Computed values

DFT-r2SCAN run on InGa3AsSb3 (P3m1) finished: minimum optical phonon frequency ω_min at the Γ point (imaginary modes negative) = 32.29 cm-1
DFT-HSE06 run on 2H-AuAlO2 finished: theoretical band gap = 1.87 eV
DFT-PBEsol run on MnPt2Ga (P4/mmm) (remark: not the ground state) finished: longitudinal wave speed cL in a polycrystal = 4.652 km s⁻¹, transverse sound velocity vt of the polycrystalline aggregate = 2.411 km s⁻¹, ΘD (elastic) = 330.5 K
DFT-r2SCAN run on rhombohedral KTlI2 (R3m), uniaxial strain ε = +4.5% along [11-20] (remark: without LO-TO splitting) finished: ω_max(Γ) = 106 cm-1